DFT results

formula & theory & remark & forward barrier E_a,fwd, referenced to the adsorbed reactant [eV] \\
\hline
dissociation of adsorbed RhCl₂ into adsorbed RhCl and Cl on Rh(211) & r2SCAN+rVV10//rev-vdW-DF2 & the same calculation in rev-vdW-DF2 missed its lab check; the slab's lower magnetic state isn't used & 0.13 \\